DFT results

compound; space group; method; result
LuOs3B2; P6/mmm; r2SCAN; "ε″ (interband, 3 eV) 13; ε″ (interband, 5 eV) 9.7"
Sc4InSnC2; P-6m2; r2SCAN; "ε″ (interband, 0.5 eV) 15; ε″ (interband, 0.75 eV) 16; ε″ (interband, 1 eV) 25; ε″ (interband, 1.25 eV) 20; ε″ (interband, 1.5 eV) 18; ε″ (interband, 2 eV) 14"
Zn(NH3)2Cl; C2/c; r²SCAN+rVV10; "ε″ (interband, 0.5 eV) 0.01; ε″ (interband, 0.75 eV) 0.00; ε″ (interband, 1 eV) 0.00; ε″ (interband, 1.25 eV) 0.00; ε″ (interband, 1.5 eV) 0.01; ε″ (interband, 2 eV) 0.15"
Ca5Y3Se8; R-3m; r²SCAN+rVV10; "ε″ (interband, 3 eV) 0.61; ε″ (interband, 5 eV) 5.4"
Nb3W; Fm-3m; r2SCAN; "ε″ (interband, 0.5 eV) 30; ε″ (interband, 0.75 eV) 13; ε″ (interband, 1 eV) 12; ε″ (interband, 1.25 eV) 13; ε″ (interband, 1.5 eV) 17; ε″ (interband, 2 eV) 20"
Ba3Pd9SbP2; P-3m1; r2SCAN; "ε″ (interband, 3 eV) 10; ε″ (interband, 5 eV) 5.4"
MgRh4Ge6; I-42m; r2SCAN; "ε″ (interband, 0.5 eV) 28; ε″ (interband, 0.75 eV) 25; ε″ (interband, 1 eV) 20; ε″ (interband, 1.25 eV) 16; ε″ (interband, 1.5 eV) 14; ε″ (interband, 2 eV) 16"
Sr2Pt3Al9; Cmcm; r2SCAN; "ε″ (interband, 3 eV) 22; ε″ (interband, 5 eV) 6.9"
Zr2PtBe2; P4/mbm; r2SCAN; "ε″ (interband, 3 eV) 11; ε″ (interband, 5 eV) 10"
Zr2Ni2Al; P4/mbm; r2SCAN; "ε″ (interband, 3 eV) 20; ε″ (interband, 5 eV) 9.6"
RhAu2Zn; P4/mmm; r2SCAN; "ε″ (interband, 0.5 eV) 60; ε″ (interband, 0.75 eV) 46; ε″ (interband, 1 eV) 24; ε″ (interband, 1.25 eV) 19; ε″ (interband, 1.5 eV) 18; ε″ (interband, 2 eV) 16"
MgIr4Ga3; P4/mmm; r2SCAN; "ε″ (interband, 0.5 eV) 21; ε″ (interband, 0.75 eV) 18; ε″ (interband, 1 eV) 15; ε″ (interband, 1.25 eV) 17; ε″ (interband, 1.5 eV) 17; ε″ (interband, 2 eV) 15"
MgPd2Cu; I4/mmm; r2SCAN; "ε″ (interband, 0.5 eV) 26; ε″ (interband, 0.75 eV) 39; ε″ (interband, 1 eV) 36; ε″ (interband, 1.25 eV) 32; ε″ (interband, 1.5 eV) 28; ε″ (interband, 2 eV) 16"
MnNi4Pt4; I4/mmm; r2SCAN; "ε″ (interband, 3 eV) 15; ε″ (interband, 5 eV) 5.7"
YSc2ZrAs4; P2/m; r2SCAN; "ε″ (interband, 3 eV) 11; ε″ (interband, 5 eV) 8.6"
Ca2MgRh4Ga3; P-4m2; r2SCAN; "ε″ (interband, 0.5 eV) 86; ε″ (interband, 0.75 eV) 60; ε″ (interband, 1 eV) 37; ε″ (interband, 1.25 eV) 28; ε″ (interband, 1.5 eV) 24; ε″ (interband, 2 eV) 18"